First-principles data

Q: What does r2SCAN+rVV10 give for the band of the skeletal bend at CH bonded to two C and Ir (mixed with the antisymmetric Ir-C stretch of CH bonded to two C and Ir; the lower in wavenumber of 2 such; one mode per cell) at the reacting site after the step O-H* + Ir(EtCp)(cod) → O-Ir(cod)* + EtCpH (cod = 1,5-cyclooctadiene) on low-cristobalite SiO2(101) (single-silanol coverage: 4.9 nm⁻²) (1.6 nm² cell) (remark: not checked against measurements; the product may have lower forms)?
A: The infrared intensity (per cell, field normal to the surface) is 0.1 km/mol.

Task: estimate the DFT-PBEsol result for the band of the symmetric Si-H stretch of SiH2 bonded to Cl and Si (one mode per cell) at the reacting site after the step SiH2Cl2(g) → SiH2Cl* + Cl* (at two neighbouring top atoms (bare Si and bare Si)) on otherwise H-terminated Si(111) (1.2 nm² cell) (remark: not checked against measurements; the product may have lower forms; rough, from few k-points).
Answer: infrared intensity (per cell, summed over both in-plane directions) 75 km/mol

Task: estimate the DFT-PBEsol result for the band of the O-H stretch of hydrogen-bonded OH bonded to Si (the lower in wavenumber of 2 such; one mode per cell) at the reacting site after the step O-H* + Hf(NMe2)4 → O-Hf(NMe2)3* + HNMe2 on β-phase Si3N4 (0001) surface with areal densities of 6.0 OH/nm² and 6.0 NH/nm² (1.5 nm² cell) (remark: not checked against measurements; the product may have lower forms).
Answer: infrared intensity (per cell, field normal to the surface) 13 km/mol

Task: estimate the DFT-PBEsol result for the band of the C-H stretch of CH3 bonded to C (mixed with the C-H stretch of CH2 bonded to C and Ga; one mode per cell) at the reacting site after the step O-H* + GaEt3 → O-GaEt2* + C2H6 on hydroxylated m-HfO2(-111) with 2.3 terminal and 2.3 bridging OH groups per nm² (1.3 nm² cell) (remark: not checked against measurements; the product may have lower forms).
Answer: infrared intensity (per cell, field normal to the surface) 22 km/mol

Task: estimate the r2SCAN+rVV10 result for the band of the bend of SH bonded to Ge (2 modes per cell) at the reacting site after the step S-H* + Hf(NMe2)4 → S-Hf(NMe2)3* + HNMe2 on (SH + H)/Ge(100)-(2×1) with one pair on every dimer and all pairs oriented alike along the row (1.3 nm² cell) (remark: not checked against measurements; the product may have lower forms).
Answer: infrared intensity (per cell, field normal to the surface) 0.1 km/mol

Task: estimate the rev-vdW-DF2 result for the band of the In-O stretch of OH bonded to Ga and In (mixed with the Ga-O stretch of OH bonded to Ga and In; one mode per cell) at the reacting site before the step O-H* + O-AlMe2* → (O)2AlMe* + CH4 (earlier: AlMe3 monomer binds at O-H and loses Me as CH4) on amorphous InGaZnO4 with 6.9 OH per nm² (1.2 nm² cell) (remark: not checked against measurements; one small patch, and a learned potential made the glass; less sure, as it couples to atoms that were held).
Answer: infrared intensity (per cell, field normal to the surface) 2.2 km/mol

Task: estimate the rev-vdW-DF2 result for the band of the symmetric Ru-O stretch of O bonded to three Ru (4 modes per cell) on O/Ru(0001) at θ = 1/4 ML, hcp hollow sites, (2×2) (1.0 nm² cell) (remark: not checked against measurements).
Answer: infrared intensity (per cell, field normal to the surface) 13 km/mol